Calculated properties

PBEsol on rescaled r2SCAN geometries predicts that a freestanding 0.21-nm-thick (110)-oriented thin film of Al₂Pt (Fm-3m) (1 atomic layer) (remark: not checked against measurements) has an energy per atom relative to the bulk crystal at 0 K of 1.566 eV atom⁻¹ and an energy relative to bulk, normalised to the nominal surface area (T = 0 K) of 1.53 J m⁻².
RPBE on rescaled r2SCAN geometries predicts that a free-standing 0.97 nm diameter [0001] nanowire of Pt2Al3 (P-3m1) (24 atoms per repeat, as Al14Pt10) (remark: not checked against measurements) has an excess energy with respect to bulk at 0 K with metallic platinum as the reference for surplus atoms of 0.526 eV atom⁻¹ and a nominal-area surface energy γ (0 K, excess atoms at the chemical potential of bulk Pt metal) of 1.25 J m⁻².
PBEsol on rescaled r2SCAN geometries gives a freestanding 0.42-nm-thick (110)-oriented thin film of AlOs (Pm-3m) (2 atomic layers) (remark: not checked against measurements) an energy per atom relative to the bulk crystal at 0 K of 1.055 eV atom⁻¹ and an energy relative to bulk, normalised to the nominal surface area (T = 0 K) of 2.66 J m⁻².
DFT-r2SCAN gives an isolated [10-10] nanowire with a diameter of 0.74 nm, made of Al₃Pd₂ (P-3m1) (20 atoms per repeat, as Al12Pd8) (remark: not checked against measurements; partly reconstructed from the ideal cut; a lower structure may have been missed) an energy per atom relative to the bulk crystal at 0 K of 0.880 eV atom⁻¹ and an energy relative to bulk, normalised to the nominal surface area (T = 0 K) of 1.65 J m⁻².
RPBE on rescaled r2SCAN geometries predicts that a freestanding 0.7-nm-thick (112)-oriented thin film of Al₃Hf (I4/mmm) (D022 structure, 3 atomic layers) (remark: not checked against measurements) has an energy per atom relative to the bulk crystal at 0 K of 0.444 eV atom⁻¹ and an energy relative to bulk, normalised to the nominal surface area (T = 0 K) of 1.44 J m⁻².
PBEsol on rescaled r2SCAN geometries gives a freestanding 1.18-nm-thick (001)-oriented thin film of NW₂ (I4₁/amd) (18 atomic layers, both faces W-terminated and cut 0.14 Å above the next N layer) (remark: not checked against measurements) an energy per atom relative to the bulk crystal at 0 K of 0.295 eV atom⁻¹ and an energy relative to bulk, normalised to the nominal surface area (T = 0 K) of 2.32 J m⁻².
DFT-r2SCAN predicts that a free-standing 3.06 nm thick (100) film of RuSi (Pm-3m) (21 atomic layers, both faces Si-terminated) (remark: not checked against measurements) has an energy per atom relative to the bulk crystal at 0 K (excess atoms referenced to diamond-structure Si) of 0.117 eV atom⁻¹ and an excess energy per unit nominal surface area at 0 K with diamond-structure silicon as the reference for surplus atoms of 2.31 J m⁻².